DFT results

Compound & Symmetry & Case & Theory & Remark & Result \\
\hline
triclinic GaAl4As2P3 & P1, triclinic & - & GFN1-xTB (tight binding) & - & mean atomic volume 21.7 Å3/atom \\
S & P3121 & Se substituting for S, 1 in 27 & AM05 & doubtful: it includes the strain energy of another functional's geometry & substitution energy E_sub 0.18 eV \\
CoAuSi2 & Pmn21 & neutral Si vacancy (site 2 of 2), 32-atom cell & DFT (PBEsol) & - & mean outward relaxation of the nearest neighbours around the defect -0.057 Å; greatest distance moved by any host atom 0.419 Å \\
orthorhombic WCu & Cmme, orthorhombic & (010) slab, 8.2-Å-thick slab & SevenNet-l3i5 (machine-learned potential) & - & surface energy 2.60 J m⁻² \\
rhombohedral Cd5S2SeTe2 & R3m, rhombohedral & (11-20) slab, 8.7-Å-thick slab & LAK & - & ionization energy 5.81 eV \\
Cs2Mg2Br3I3 & Pm & Te substituting for I (site 1 of 3), 11.1% Te & DFT (PBEsol) & doubtful & total magnetic moment per cell 1 μ_B \\
Al4GeO8 & C2/m & - & HSE06@PBE & - & computed minimum vertical band gap 5.966 eV \\
trigonal VSeTe & P-3m1, trigonal & - & DFT-LDA & doubtful & density of states within about 0.2 eV of the Fermi energy 0.641 states/eV per atom; spin polarization near EF -10.05 % \\
trigonal Cd2Zn2S3Se & P3m1, trigonal & N_S (site 2 of 3), on 1 of 12 sublattice sites & MACE-MPA-0 (machine-learned potential) & - & substitution energy E_sub 2.96 eV \\
InGaS2 & P3m1 & sheet, 2 layers & PBE+D3(BJ) & - & cleavage energy 0.31 J m⁻² \\
hexagonal Pb3Sn & P63/mmc, hexagonal & (0001) slab, 11.3-Å-thick slab & DFT (PBEsol) & - & surface energy 0.36 J m⁻² \\
monoclinic MgCd4HgSeS5 & Cm, monoclinic & - & r2SCAN meta-GGA & - & E_form -0.82 eV atom⁻¹ \\
monoclinic NaLi2Rh3O6 & C2/m, monoclinic & - & SevenNet-l3i5 (machine-learned potential) & - & mean atomic volume 10.4 Å3/atom \\
PtAu & P4/mmm & (101) surface, 3.7 Å film & DFT (PBE) & - & surface energy 1.58 J m⁻² \\
rhombohedral SrMgSeTe & R3m, rhombohedral & (11-20) slab, 4.3-Å-thick slab & HSE06 hybrid DFT & - & ionization energy 5.28 eV \\
rhombohedral Li2TaNbO6 & R3, rhombohedral & F_i^{×}, supercell of 40 atoms & DFT (PBEsol) & - & total magnetic moment per cell 1 μ_B; highest spin moment of any atom 0.158 μ_B \\